With r2SCAN+U, we obtain for NbMnO₄ (space group I4̄m2) an average volume per atom of 12 Å^3/atom.
Calculations on WCu₃Te₄ (space group P4̄3m) with hybrid DFT (HSE06) yield a largest magnitude of the magnetisation integrated over one W-centred atomic sphere of 0.66 μ_B.